Computed values

Q: What does r2SCAN give for substitutional Te on the As site at a perfect screw dislocation in GaAs (F-43m) (Burgers vector 1/2⟨110⟩, line along ⟨110⟩, core structure: glide set, reconstructed with a double period, one defect per 16.0 Å of line)?
A: The distance from Te to its nearest atom (at the core, charge +1) is 2.67 Å, the Löwdin charge of Te (at the core, charge +1) is 0.23 e, the distance of its best site from the core's centre (charge +1) is 3.1 Å and the excess Voronoi volume of its best site in the clean core (charge +1) is 5.4 %.